Computed values

a free-standing (011) film of 6 cation layers cut from polar orthorhombic (Pca21) Hf0.5Zr0.5O2, polar axis c, Hf and Zr in alternate planes, bare
functional: r2SCAN+rVV10
remark: not checked against measurements; it may have no barrier to the lower form; only metastable; the k-mesh can miss a band edge
ionization energy I at the face with positive polarization charge: 5.68 eV
ionization energy of the negative polar surface: 6.37 eV
E$_{ea}$ (positively polarised face): 2.31 eV
χ (P⁻ surface): 3.00 eV
calculated E$_{gap}$ (counting any surface states): 3.37 eV

polar o-phase (Pca21) ZrO$_2$ (111) film with 5 layers of metal ions and vacuum on both sides, polar axis ∥ c, O→N substitution on the (+) face and H⁺ added on the (−) face, 1 each per cell (46 Å²)
functional: one-shot HSE06 on r2SCAN+rVV10 orbitals and geometries
remark: this method missed its lab check; sensitive to the arrangement of H; the k-mesh can miss a band edge
ionisation potential from the bulk valence band maximum at the positively polarised face: 7.59 eV
ionization energy (IE) from the bulk VBM at the face with negative polarization charge: 7.18 eV

isolated slab with 7 metal-atom layers built from bulk antipolar Pbca HfO$_2$ in the (011) orientation, pristine surface, indexed using lattice parameters 10.0, 5.2 and 5.0 Å
functional: r2SCAN+rVV10
remark: the same calculation in HSE06 missed its lab check; the k-mesh can miss a band edge
IE from the bulk valence band edge (two-face mean): 7.04 eV